Simulation summary

HISS gives a (001)-oriented surface of Au2PdHf (space group Pmmn) (20.0 Å slab) (remark: doubtful: it includes the strain energy of another functional's geometry) a γ_surf of 1.51 J/m^2.
DFT-LDA gives a (10-10)-oriented surface of NiTiSc (space group P-62m) (14.5 Å slab) (remark: doubtful: it includes the strain energy of another functional's geometry) a γ_surf of 2.30 J/m^2.
r²SCAN gives a (100)-oriented surface of PdY2Ge2 (space group P4/mbm) (13.5 Å slab) a γ_surf of 1.27 J/m^2.
MACE-MPA-0 (machine-learned potential) predicts that a (001)-oriented surface of InBiO3 (space group Pnma) (5.6 Å slab) has a γ_surf of 0.47 J/m^2.
r²SCAN predicts that the (0001) surface of IrZn2Ge (space group P63/mmc) (4.1 Å film) has a γ_surf of 1.33 J/m^2.
PET-MAD-S 1.6 (machine-learned potential) predicts that a (100)-oriented surface of RuTa4 (space group I4/m) (7.2 Å slab) has a γ_surf of 2.88 J/m^2.
r²SCAN predicts that a (100)-oriented surface of Ag2Au (space group Immm) (7.1 Å slab) has a γ_surf of 1.11 J/m^2.
HISS predicts that a (001)-oriented surface of CdAs2 (space group P41212) (15.4 Å slab) (remark: doubtful: it includes the strain energy of another functional's geometry) has a γ_surf of 0.36 J/m^2.
r²SCAN gives a (0001)-oriented surface of GaAg3Au3 (space group P63/m) (11.8 Å slab) (remark: doubtful: it includes the strain energy of another functional's geometry) a γ_surf of 0.80 J/m^2.
r2SCAN+SOC predicts that the (10-11) surface of SrO (space group P63/mmc) (6.0 Å film) (remark: doubtful: it includes the strain energy of another functional's geometry) has a γ_surf of 1.05 J/m^2.
r²SCAN predicts that a (100)-oriented surface of ordered In0.6Al0.4P (space group C2) (4.5 Å slab) has a γ_surf of 1.12 J/m^2.
OFR2 gives a (10-11)-oriented surface of Pt3Ca4 (space group R-3m) (12.4 Å slab) (remark: doubtful: it includes the strain energy of another functional's geometry) a γ_surf of 0.91 J/m^2.
PET-MAD-S 1.6 (machine-learned potential) gives a (010)-oriented surface of Ga2CuAu3 (space group Pmmn) (10.7 Å slab) a γ_surf of 0.85 J/m^2.
HSE gives a (100)-oriented surface of Zn4RuSc2 (space group P4/nmm) (6.7 Å slab) (remark: doubtful: it includes the strain energy of another functional's geometry) a γ_surf of 1.42 J/m^2.
GGA-PBEsol gives a (0001)-oriented surface of Cu3Si2 (space group R-3m) (9.8 Å slab) a γ_surf of 1.82 J/m^2.
GGA-PBEsol predicts that a (010)-oriented surface of TiSnAg2S4 (space group Pmn21) (13.1 Å slab) has a γ_surf of 0.18 J/m^2.
PET-MAD-S 1.6 (machine-learned potential) gives the (010) surface of Y6C2N (space group C2/m) (5.3 Å film) a γ_surf of 1.40 J/m^2.
r²SCAN predicts that a (001)-oriented surface of CuMgP (space group P4/nmm) (18.3 Å slab) has a γ_surf of 0.83 J/m^2.
GGA-PBEsol predicts that a (11-20)-oriented surface of ordered Cs0.2Rb0.8I (space group R-3m) (10.4 Å slab) has a γ_surf of 0.17 J/m^2.
GAM gives a (100)-oriented surface of Co2ScBSi (space group I4mm) (3.6 Å slab) (remark: doubtful: it includes the strain energy of another functional's geometry) a γ_surf of 2.53 J/m^2.
r²SCAN gives a (11-20)-oriented surface of NbScN2 (space group P63/mmc) (4.6 Å slab) a γ_surf of 3.02 J/m^2.
r²SCAN gives a (110)-oriented surface of GaPd2Mg (space group Fm-3m) (4.4 Å slab) a γ_surf of 1.10 J/m^2.
GGA-PBEsol predicts that a (10-10)-oriented surface of Ti3Zr3GeSi2 (space group P-62m) (6.1 Å slab) has a γ_surf of 2.59 J/m^2.
GGA-PBEsol predicts that a (100)-oriented surface of Pt7ZrGe2 (space group I4/mmm) (8.0 Å slab) has a γ_surf of 1.96 J/m^2.